Q: What does PBE0-D3(BJ)//ωB97X-D3(BJ) give for the gas-phase dissociative electron attachment e⁻ + VO(OMe)2 → V(OMe)2 + O⁻ (remark: not checked against measurements)?
A: The thermochemical threshold energy at 0 K is 4.31 eV.

Q: What does DFT (r2SCAN) give for an O atom (bonded to 1 Ga and 2 Zn; 2.68 Å from the defect) at interstitial H (charge -1; as a hydroxyl; nearest metals In at 2.6 Å, In at 2.7 Å, Zn at 2.8 Å, Ga at 2.8 Å and Zn at 3.2 Å) in amorphous phase of In-Ga-Zn-O with 2:1:1 cation stoichiometry (remark: not checked against measurements; a learned potential made the glass; it may ionize in a larger cell; metals trap two of the electrons, and in HSE06 such forms are almost never as stable as charge +1; without the cell's charged background, about 0.2 eV higher per unit of positive charge; with the core hole its sign may differ)?
A: The initial-state O 1s binding-energy shift (relative to its element's mean in the defect-free film) is 0.09 eV and the initial-state O 1s binding-energy shift (relative to the same atom without the defect) is 0.13 eV.

Task: estimate the ωB97X-D3(BJ) result for the gas-phase reaction Al(CH3)3 + Si(OCH3)(OSiH3)3 → Al(CH3O)(CH3)2 + Si(CH3)(OSiH3)3 (second reactant: a molecular model of a methoxy group; surface modeled: silica).
Answer: activation entropy at 298 K and 1 bar (from separated reactants, singlet path) -241.8 J/(mol K) and zero-point contribution to the activation enthalpy (from separated reactants, singlet path) 12.8 kJ/mol

Q: What does ωB97M-V//PBE0-D3(BJ) give for the gas-phase reaction Ga(NEtMe) → Ga + NEtMe (remark: not checked against measurements)?
A: The bond dissociation enthalpy at 298 K is 298.2 kJ/mol, the Gibbs energy of reaction at 298 K and 1 bar is 258 kJ/mol, the Gibbs energy of reaction at 500 K and 1 bar is 231 kJ/mol and the Gibbs energy of reaction at 700 K and 1 bar is 204 kJ/mol.

Task: estimate the PBEsol + dilute-defect thermodynamics result for a Sc antisite on the Si site ($\mathrm{Sc_{Si}}$) in ScSi (Cmcm) (remark: not checked against measurements).
Answer: effective formation energy at low temperature (stoichiometric crystal) 4.19 eV

Task: estimate the r2SCAN+rVV10 result for the reaction SiH2Cl* → SiH2* + Cl* (decomposition of an adsorbed fragment; the group's Cl moves to a surface Si atom that is two bonds from its site, and its Si atom bonds to a surface Si atom that is bonded to its site) at neighbouring atoms of two dimers in one row (Si-SiH2Cl and Si-Cl) on (001)-(2×1) surface of Si, clean away from the reaction site (in-plane supercell area 2.36 nm²) (remark: this method missed its lab check on barriers; a spin crossing wasn't calculated; its electronic state is in doubt).
Answer: activation barrier 0.56 eV and reverse barrier 1.36 eV

Q: What does ωB97M-V//ωB97X-D3(BJ) give for the gas-phase dissociation ZrCl3(O2CH)⁺ → ZrCl3 + O2CH⁺ (rearranged) (remark: not checked against measurements)?
A: The dissociation energy at 0 K is 2.16 eV.

Task: estimate the hybrid DFT (HSE06) result for the (111) TB in β-Ga$_{2}$O$_{3}$ (remark: from thin grains and few k-points, so it can be tenths of an eV off; the two grains' band edges are offset, which narrows the gap).
Answer: computed band gap 3.98 eV, highest occupied level relative to the bulk valence band maximum -0.02 eV and lowest empty level relative to the bulk conduction band minimum -0.16 eV

Q: What does ωB97X-D3(BJ) give for gaseous [AlF3]2 (name: aluminium trifluoride dimer)?
A: The Hirshfeld charge on each Al atom is 0.72 e, the least positive Hirshfeld charge on one F atom is -0.29 e and the most positive Hirshfeld charge on one F atom is -0.15 e.

Q: What does DFT (r2SCAN) give for Si substituting for Hf next to interstitial N ($\mathrm{Si_{Hf}}$–$\mathrm{N_{i}}$) in baddeleyite-type HfO$_{2}$ (charge +3, C1 symmetry, local vibrational mode: the 3rd highest of 4) (remark: its lab check passed, but had no case like this; may lie within the host's longitudinal optical band)?
A: The isotope shift of the harmonic wavenumber (¹⁵N in place of ¹⁴N at the defect's N) is -9.2 cm-1, the isotope shift of the harmonic wavenumber (³⁰Si in place of ²⁸Si at the defect's Si) is -1.0 cm-1 and the isotope shift of the harmonic wavenumber (¹⁸O in place of ¹⁶O at an O 1.38 Å from the defect's N) is -11.0 cm-1.

Q: What does ωB97X-D3(BJ) give for gaseous SiH2(PMe3)⁻ (doublet, in loosely held pieces, anion of: dihydrido(trimethylphosphine)silicon) (remark: the ion is at best metastable)?
A: The Hirshfeld charge on the Si atom is -0.53 e and the Hirshfeld spin population on the Si atom is 0.88.

Task: estimate the hybrid DFT (HSE06) result for W substituting for C ($\mathrm{W_{C}}$) in 3C-SiC (F$\bar{4}$3m) (net charge +4, off-centre W in the optimised geometry, akin to an interstitial with an adjacent vacancy).
Answer: on-site force constant of W (softest direction) 29.9 eV/Å², on-site force constant of W (intermediate direction) 41.3 eV/Å² and on-site force constant of W (stiffest direction) 41.3 eV/Å²

Task: estimate the HSE06 + Boltzmann transport with a constant mean free path result for TaIr (Pmma) (r2SCAN structure, axes b < c < a) (remark: not checked against measurements).
Answer: transverse orbital magnetoresistance Δρ/ρ (averaged over three axes, with field times mean free path at 100 T nm) 2.2 %, transverse orbital magnetoresistance Δρ/ρ (averaged over three axes, with field times mean free path at 1000 T nm) 39 %, longitudinal orbital magnetoresistance Δρ/ρ (averaged over three axes, with field times mean free path at 100 T nm) 0.38 % and longitudinal orbital magnetoresistance Δρ/ρ (averaged over three axes, with field times mean free path at 1000 T nm) 6.6 %

Q: What does RPBE give for a single Mo adatom on the Ru(0001) surface alloy with 25 at.% Ge in the outermost layer (remark: the same calculation in r2SCAN+rVV10 missed its lab check on metal adatoms; the added element's arrangement is assumed)?
A: The adsorption energy from the free atom (negative if bound) is -4.263 eV.

Q: What does r2SCAN+rVV10 give for H2O adsorbed on β-Si3N4(10-10) with 4.5 NH2 and 4.5 NH per nm² (coverage 0.76 per nm², intact) (remark: not checked against measurements)?
A: The adsorption energy (negative if bound) is -0.60 eV.

Task: estimate the ωB97M-V//ωB97X-D3(BJ) result for gaseous CHCN (remark: not checked against measurements).
Answer: adiabatic ionization energy 10.61 eV

Task: estimate the RPBE result for the asymmetric 27.8° grain boundary (2 -8 7)/(-10 4 1) (Σ13) in fluorite PtAl2 (remark: not checked against measurements; may depend on the cell's size).
Answer: grain boundary energy 0.81 J/m²

Task: estimate the ωB97M-V//ωB97X-D3(BJ) result for the gas-phase dissociation Pt(CO)2(NCMe) → Pt(CO)(NCMe) + CO (NCMe: acetonitrile) (remark: not checked against measurements).
Answer: bond dissociation energy at 0 K 0.62 eV

Q: What does rev-vdW-DF2 on r2SCAN+rVV10 geometries give for one Sb atom on free-standing monolayer h-BN with a 21.8° tilt boundary of pentagons and heptagons, with B-B bonds (remark: the same calculation in r2SCAN+rVV10 missed its lab check)?
A: The binding energy (at its deepest site, against the free atom, positive if bound) is 0.53 eV, the energy relative to the free atom (at the transition state for passing through) is 5.38 eV, the energy relative to an adatom on the pristine sheet (at its deepest site) is -0.36 eV and the energy relative to an adatom on the pristine sheet (at the transition state for passing through) is 5.55 eV.

Task: estimate the RPBE result for the F impurity in a Σ13 [001](510) symmetric tilt boundary of BCC Mo (1.32 solute atoms/nm²) (remark: the same calculation in r2SCAN missed its lab check).
Answer: segregation energy from its most stable site in bulk Mo (negative if bound) (most stable site) -2.70 eV

Q: What does rev-vdW-DF2 give for the reaction RuCl4* → RuCl3* + Cl* on Al-terminated RuAl(100)?
A: The Ru-Cl distance in the transition state (breaking bond) is 3.03 Å, the magnitude of the transition state's imaginary frequency (rigid slab) is 127 cm-1, the net Bader charge on the adsorbate in the transition state is -3.07 e and the zero-point correction to the forward barrier is -0.03 eV.

Task: estimate the harmonic transition-state theory on rev-vdW-DF2 result for the reaction HI* + O* → OH* + I* on Rh(111) (remark: this method missed its lab check on barriers; a lower minimum lies just before the saddle).
Answer: log10 of the forward rate constant in s⁻¹ (200 °C, per site at unit coverages) 13.0, log10 of the forward rate constant in s⁻¹ (300 °C, per site at unit coverages) 12.8 and log10 of the forward rate constant in s⁻¹ (400 °C, per site at unit coverages) 12.7

Q: What does hybrid DFT (HSE06) give for La substituting for Zr ($\mathrm{La_{Zr}}$) in monoclinic ZrO$_{2}$ (charge +2, spin 3/2, about C1 symmetry, nucleus: O with 3 Zr at 2.16 to 2.30 Å and 1 O at 2.39 Å, with the most spin) (remark: a lower, rearranged state exists)?
A: The principal ¹⁷O hyperfine value (smallest in size) is 25.9 MHz, the principal ¹⁷O hyperfine value (middle in size) is 26.0 MHz, the principal ¹⁷O hyperfine value (largest in size) is -95.9 MHz and the core-polarization part of the isotropic ¹⁷O hyperfine coupling is 34.6 MHz.

Task: estimate the r2SCAN-D4//ωB97X-D3(BJ) result for the gas-phase dissociative electron attachment e⁻ + Te(iPr)2 → Te(iPr)⁻ + iPr (remark: not checked against measurements).
Answer: thermochemical threshold energy at 0 K 0.10 eV